Calculations on Hf4Ir4Co4Zn3In (P-43m) with PET-OMat-S (machine-learned potential) yield an aggregate shear-wave velocity V_S of 2.191 km s⁻¹ and a Debye temperature Θ_D from the average sound velocity of 295.7 K.
With PET-OMat-S (machine-learned potential), we obtain for Hf2TaCo4Ge2Si2 (Imm2) an aggregate shear-wave velocity V_S of 3.170 km s⁻¹ and a Debye temperature Θ_D from the average sound velocity of 435.0 K.